| Formula | Space group | Case | Theory | Remark | Result |
|---|---|---|---|---|---|
| Ruddlesden–Popper KLaTiO4 | - | interstitial He atom | r2SCAN | - | binding energy of an extra helium atom to the host lattice -0.50 eV; volume occupied by a single inserted He atom 5.2 Å3; change in total magnetic moment of the cell on adding one He atom 0.00 μB |
| Y2Zr6N9 | P-31m | interstitial He | r2SCAN | - | binding energy of an extra helium atom to the host lattice -0.49 eV; volume occupied by a single inserted He atom 1.4 Å3; change in total magnetic moment of the cell on adding one He atom 0.00 μB |
| Al7O9N | C2/m, #12 | interstitial He atom | r2SCAN | - | binding energy of an extra helium atom to the host lattice -0.60 eV; volume occupied by a single inserted He atom 1.1 Å3; change in total magnetic moment of the cell on adding one He atom 0.00 μB |
| Ba2AcSF5 | P4/nmm, #129 | interstitial He atom | SCAN | in a cell of 36 atoms | binding energy of an extra helium atom to the host lattice -0.10 eV; volume occupied by a single inserted He atom 1.4 Å3 |
| ZrNiSi | Pnma, #62 | interstitial He atom | r2SCAN | - | binding energy of an extra helium atom to the host lattice -3.17 eV; volume occupied by a single inserted He atom 5.5 Å3; change in total magnetic moment of the cell on adding one He atom 0.00 μB |
| FeNiP6 | Pn-3, #201 | interstitial He atom | r2SCAN | - | binding energy of an extra helium atom to the host lattice -0.24 eV; volume occupied by a single inserted He atom 1.0 Å3; change in total magnetic moment of the cell on adding one He atom 0.00 μB |
| Sc6Ni14PtSi7 | R3m, #160 | interstitial He atom | r2SCAN | - | binding energy of an extra helium atom to the host lattice -1.08 eV; volume occupied by a single inserted He atom 3.0 Å3; change in total magnetic moment of the cell on adding one He atom -1.39 μB |
| Mn5Si3-type Y5Si3 | - | interstitial He atom | r2SCAN | - | binding energy of an extra helium atom to the host lattice -1.45 eV; volume occupied by a single inserted He atom 4.6 Å3; change in total magnetic moment of the cell on adding one He atom 0.00 μB |
| Hf3Ni6Si8 | P4/mmm | interstitial He | r2SCAN | - | binding energy of an extra helium atom to the host lattice -2.66 eV; volume occupied by a single inserted He atom 6.3 Å3; change in total magnetic moment of the cell on adding one He atom 0.00 μB |
| Sr2Ti6N9 | P-31m | interstitial He | r2SCAN | in a cell of 17 atoms | binding energy of an extra helium atom to the host lattice -0.40 eV; volume occupied by a single inserted He atom 1.1 Å3 |
| BaHf6N9 | P-31m, #162 | interstitial He atom | r2SCAN | - | binding energy of an extra helium atom to the host lattice -0.05 eV; volume occupied by a single inserted He atom 0.8 Å3; change in total magnetic moment of the cell on adding one He atom 0.00 μB |
| LaYZr2S6 | P21/m, #11 | interstitial He atom | r2SCAN | - | binding energy of an extra helium atom to the host lattice -0.60 eV; volume occupied by a single inserted He atom 3.7 Å3; change in total magnetic moment of the cell on adding one He atom 0.00 μB |
| CaUO4 | Cmmm, #65 | interstitial He atom | r2SCAN | - | binding energy of an extra helium atom to the host lattice -0.86 eV; volume occupied by a single inserted He atom 0.2 Å3; change in total magnetic moment of the cell on adding one He atom 0.00 μB |
| MgZr2N3 | Immm, #71 | interstitial He atom | r2SCAN | - | binding energy of an extra helium atom to the host lattice -3.36 eV; volume occupied by a single inserted He atom 6.0 Å3; change in total magnetic moment of the cell on adding one He atom 0.00 μB |
| Sc3CuZn2N | Fd-3m, #227 | interstitial He atom | r2SCAN | - | binding energy of an extra helium atom to the host lattice -1.53 eV; volume occupied by a single inserted He atom 2.2 Å3; change in total magnetic moment of the cell on adding one He atom -2.75 μB |
| Hf4Ir2Pd2Sn2SbAs | C2 | interstitial He | r2SCAN | - | binding energy of an extra helium atom to the host lattice -1.03 eV; volume occupied by a single inserted He atom 2.8 Å3; change in total magnetic moment of the cell on adding one He atom 0.00 μB |